Calculated properties

At the HSE06 ΔSCF on r2SCAN geometries level, an O atom (neighbours In at 2.07 Å (which has 5 O), In at 2.14 Å (6 O), In at 2.15 Å (5 O), In at 2.19 Å (6 O)) in amorphous InGaZnO_x (In/Ga/Zn molar ratio 10/1/1) (pristine structure from quench run 1) (remark: not checked against measurements; a learned potential made the glass) shows a core-level O 1s binding-energy shift (relative to its element's mean in the defect-free film) of -0.07 eV.
According to DD-PBE0 on HSE06 geometries, a Tcᵢ center in Si (charge 0, spin 1/2, about D2d symmetry, nucleus: Si with 4 Si at 2.35 to 2.36 Å, 4.52 Å from the atom with the most spin, mean of 8 alike) (remark: sensitive to the k-mesh) has a net spin on the atom (in its Voronoi cell) of 0.008 electrons.
At the transition-state theory on optB88-vdW//r2SCAN+rVV10 level, the reaction TiCl4 → TiCl2* + Cl* + Cl* (in which further bonds part too) on clean Mo(110) (cell footprint 1.12 nm², gas pressure set to 10 Pa) (remark: r2SCAN+rVV10 missed its lab check on sticking probabilities; a higher saddle may lie on the way; an unconfirmed saddle; other bonds change too; the adsorbed molecule has a nearly broken bond; the product can fall back, so it assumes a further step that takes 1 s; the saddle may be that of another motion; with estimated vibrations) shows a log10 of the net rate per site in s⁻¹, ignoring competing reactions (150 °C) of 0.6, a log10 of the net rate per site in s⁻¹, ignoring competing reactions (250 °C) of 0.4, a log10 of the net rate per site in s⁻¹, ignoring competing reactions (350 °C) of 0.2 and a log10 of the net rate per site in s⁻¹, ignoring competing reactions (450 °C) of 0.1.
According to HSE06 hybrid DFT, Au on Al's site in wurtzite AlN in P63mc (in its lowest form at each charge) (remark: not checked against measurements) has a lowest principal value of the elastic dipole (positive if it expands the crystal) (charge -2, Fermi level at the valence band top) of 4.7 eV, a middle principal value of the elastic dipole (positive if it expands the crystal) (charge -2, Fermi level at the valence band top) of 21.9 eV and a highest principal value of the elastic dipole (positive if it expands the crystal) (charge -2, Fermi level at the valence band top) of 21.9 eV.
According to r2SCAN+rVV10, the reaction C3H7Cl2OSi* + H* → C3H8Cl2OSi at a full inhibitor layer of trichloro(propyl)silane (bound by Si(nPr)Cl3 + H* → SiC3H7Cl2* + HCl; 2.7 per nm²) on amorphous Al₂O₃ surface bearing 7.2 OH groups per nm² (supercell area of 1.11 nm²) (remark: one patch of a glass that a learned potential made; the slab has a lower form) has a Bader charge of the reacting Al atom at the transition state of 2.59 e and a Bader charge of the reacting H atom at the transition state of 0.64 e.
According to RPBE//rev-vdW-DF2, the reaction 1/2 [CoCl2]2(g) + 8 SiH2Cl2(g) → CoSi2(s) + 6 SiHCl3(g) + 5 H2(g) (remark: this method missed its lab check, putting depositions too far uphill) has an electronic reaction energy of -3.11 eV, a reaction free energy with each gas at 1 bar (200 °C) of -3.93 eV, a reaction free energy with each gas at 1 bar (300 °C) of -4.06 eV and a reaction free energy with each gas at 1 bar (400 °C) of -4.20 eV.
According to r2SCAN+rVV10, a gain peak (mostly the rock of CH3 bonded to N; the 2nd highest in wavenumber of 3 such) in the infrared difference spectrum (after less before, reacting groups only, field normal to the surface, 20 cm-1 line width) of the step SiMe3(NMe2) → SiMe3* + NMe2* on adsorbate-free monoclinic HfO₂(1̄11) (simulation cell of 1.3 nm²) (remark: not checked against measurements; the product may have lower forms) has an infrared intensity gained (per cell, as that of one line of the same height) of 3.3 km/mol.
According to optB88-vdW//r2SCAN+rVV10, the reaction Ru(tmm)(CO)3 → Ru(tmm)(CO)2* + CO* (Ru(tmm)(CO)3 = tricarbonyl(trimethylenemethane)ruthenium) on Ru(0001) surface covered by a quarter monolayer of oxygen on hcp sites in a (2×2) pattern (supercell area of 1.01 nm²) (remark: not checked against measurements) has a reaction energy (from the separated reactants to the adsorbed products) of -2.68 eV.
At the r2SCAN ΔSCF on r2SCAN+rVV10 geometries level, a Cl atom (in Cl4W; bonded to W; Cl-W 2.29 Å; one of 2 alike) of the adsorbed product of the step O-H* + WCl5 → O-WCl4* + HCl on α-cristobalite SiO₂(101) surface with 4.9 single silanol groups per nm² (coverage = 0.61/nm2) (remark: not checked against measurements; the product may have lower forms) shows a core-level Cl 2p3/2 binding-energy shift (relative to Cl bonded to H in gaseous HCl) of -2.49 eV, an initial-state part of the Cl 2p3/2 shift (relative to Cl bonded to H in gaseous HCl) of 0.05 eV and a final-state (screening) part of the Cl 2p3/2 shift (relative to Cl bonded to H in gaseous HCl) of -2.54 eV.
At the DFT-LDA level, tetragonal ZrO₂ in P42/nmc with Al at 6.25% and Ce at 3.12% of the cation sites and O vacancies at 1.56% of the O sites for charge neutrality (fully relaxed, single Zr₂₉Al₂CeO₆₃ SQS) (remark: the same calculation in r2SCAN+rVV10 missed its lab check) shows an energy relative to the polar Pca21 phase of -40.6 meV per formula unit.
At the LAK on r2SCAN geometries level, a Ga atom (with a share of the trapped electrons; neighbours O at 1.84, 1.90 and 1.99 Å; nearest metal Zn at 2.51 Å; 1.69 Å from the defect) at an O vacancy (charge 0; the missing O was bonded to 1 In, 1 Ga and 2 Zn; nearest metals Ga at 1.7 Å, Zn at 1.8 Å, Zn at 2.3 Å, In at 2.4 Å and Zn at 3.2 Å) in glassy InGaZnO₄ (remark: such values missed their lab check; a learned potential made the glass) shows a quadrupole coupling C_Q of ⁷¹Ga of -25.2 MHz and a field-gradient asymmetry η of 0.76.
According to a collision-limit estimate on ωB97M-V//PBE0-D3(BJ), the gas-phase reaction ScCl2(NiPr2) → ScCl2 + NiPr2 (remark: not checked against measurements; unsure, as CCSD(T) disagrees) has a log10 of an upper bound on the high-pressure rate constant in s⁻¹ (200 °C) of -22.0, a log10 of an upper bound on the high-pressure rate constant in s⁻¹ (300 °C) of -14.7 and a log10 of an upper bound on the high-pressure rate constant in s⁻¹ (400 °C) of -9.6.
According to r2SCAN-D4//ωB97X-D3(BJ), the gas-phase dissociative electron attachment e⁻ + Nb(NtBu)H2 → NbH2⁻ + NtBu (remark: not checked against measurements) has a thermochemical threshold energy at 0 K of 4.43 eV.
At the r2SCAN+rVV10 level, Ce-substituted Pca2₁ Hf₀.₅Zr₀.₅O₂, 6.25% of cation sites (polar-phase (111) in-plane lattice, ε∥ = -2%, this phase in its lowest-energy epitaxial orientation, single quasirandom Hf₁₅Zr₁₅Ce₂O₆₄ supercell) shows an effective coordination number of Ce of 6.7, a mean bond length of Ce of 2.251 Å, an effective coordination number of Hf of 6.8, a mean bond length of Hf of 2.121 Å, an effective coordination number of Zr of 6.8 and a mean bond length of Zr of 2.134 Å.
According to r2SCAN+rVV10, aminobenzene on an otherwise adsorbate-free Ir(111) facet (coverage 0.98 × 10¹⁴ cm⁻², molecular state) (remark: this method missed its lab check) has an adsorption energy (negative if bound) of -2.90 eV.
At the B2GP-PLYP-D3(BJ)//ωB97X-D3(BJ) level, gaseous SnMe(NH2)3 (name: triamido(methyl)tin) (remark: not checked against measurements; the ion is at best metastable) shows an adiabatic electron affinity of -0.18 eV and an anion vertical detachment energy of 1.00 eV.
At the CCSD(T)//ωB97X-D3(BJ) level, the gas-phase dissociation BMe(NH2) → B(NH2) + CH3 (remark: not checked against measurements) shows a bond dissociation energy at 0 K of 2.82 eV.
According to harmonic transition-state theory on RPBE//rev-vdW-DF2, the surface reaction TiF₄* + AlH₃* → AlH₃F* + TiF₃* on the Al-terminated γ-TiAl(110) surface has a log10 of the forward rate constant in s⁻¹ (200 °C, per site at unit coverages) of 6.6, a log10 of the forward rate constant in s⁻¹ (300 °C, per site at unit coverages) of 7.8 and a log10 of the forward rate constant in s⁻¹ (400 °C, per site at unit coverages) of 8.6.
At the r2SCAN+rVV10 level, an m-ZrO₂ (111) slab in vacuum (P21/c, 5 cation layers) (peroxide-type oxygen adsorption on both sides, 1 O per side per 49 Å² cell) (remark: not checked against measurements; the k-mesh can miss a band edge) shows an electron affinity (from the bulk band edge, mean of both faces) of 3.30 eV.
According to B2GP-PLYP-D3(BJ)//ωB97X-D3(BJ), the gas-phase dissociative electron attachment e⁻ + AlH2(nPr) → AlH(nPr)⁻ + H (remark: not checked against measurements) has a thermochemical threshold energy at 0 K of 2.61 eV.
According to rev-vdW-DF2 on r2SCAN+rVV10 geometries, the reaction Si-O + HCl → Si-Cl + H-O of one molecule with one Si-O bond in porous organosilicate glass (SiCOH) with two methyl groups to three Si (modelled as Si27C18O45H54) (at one 1.62 Å bond picked as typical, with the attacked Si bonded to 3 O and 1 C, and the leaving O to 2 Si at an angle of 150° to the bond) (remark: not checked against measurements; the glass is a bond-switching model) has an energy of the molecule beside the bond before it reacts (relative to the free gas and the empty glass) of -0.41 eV.
At the r2SCAN meta-GGA level, interstitial H near the a-Al₂O₃/a-InGaZnO₄ interface (host a-InGaZnO₄, depth from interface 1: 0.5 Å, bonded neighbors: 1 O at q = +1, 1 Ga and 1 Zn at q = -1) (remark: one site in one model; a metastable level in HSE06; the same calculation in HSE06 missed its lab check) shows a transition level above valence band of amorphous InGaZnO4 (0/-1) of 0.93 eV.
At the r2SCAN ΔSCF on r2SCAN+rVV10 geometries level, a surface Ti atom (bonded to 8 Si, and to I of the adsorbate; 0.1 Å above the adsorbate-free surface's top heavy atom; one of 2 alike) beside intact adsorbed HfI4 on clean C54-TiSi₂(001) (coverage = 0.64/nm2) (remark: its lab check passed, but had no case like this; the thin slab distorts; the surface is metastable, as it has a lower form; its calibration, in a metal, may not carry over) shows a core-level Ti 2p3/2 binding energy (from the Fermi level, calibrated to one measured line) of 453.98 eV.
At the ωB97X-D3(BJ) level, gaseous YCp2⁻ (singlet, anion of: bis(cyclopentadienyl)yttrium) shows a shortest Y-C distance (center to ligand) of 2.646 Å, a longest Y-C distance (center to ligand) of 2.669 Å and a Cp-Y-Cp angle of 129 degrees.